Calculations on N substituting for O (site 1 of 3) in SmMoO4Cl (C2/m) (12.5% N) with DFT (PBEsol) yield a lattice parameter a of 10.36 Å, a b lattice parameter of 7.377 Å, a unit-cell parameter c of 6.864 Å, an average distance from the impurity site to its closest neighbour of 1.782 Å and a ΔV_atom/V_atom of -0.746 %.
With DFT (PBEsol), we obtain for AlGa3Sb4O16 (C2) an electron effective mass m* of 0.23 m_e.
With rev-vdW-DF2, we obtain for Sc6RhAs2 (P-62m, No. 189) a calculated bandgap of 0.00 eV.
With r2SCAN meta-GGA, we obtain for a neutral germanium-site vacancy in Lu5Ge3O (P63/mcm, No. 193) (36-atom cell) a density of states within about 0.4 eV of the Fermi energy of 0.422 states/eV per atom.
Calculations on the (100) surface of Co3Pt (I4/mmm) (5.4 Å film) with HSEsol (remark: doubtful: the cells may be in different spin or electronic states, so their differences needn't come from the stated change) yield a net spin moment of 1.66 μB/atom.
Calculations on a (100)-oriented surface of Sc5Fe (C2/m, No. 12) (10.2 Å film) with PET-OMat-S (machine-learned potential) yield a surface energy γ of 0.78 J m-2.
With SevenNet-l3i5 (machine-learned potential), we obtain for a (11-20)-oriented surface of V2CGe (R3m, No. 160) (4.4 Å film) a surface energy γ of 2.11 J m-2.
Calculations on tin at a substitutional site in 2H-Ag (1 in 36) with r²SCAN+rVV10 (remark: doubtful) yield a substitutional energy of -0.29 eV.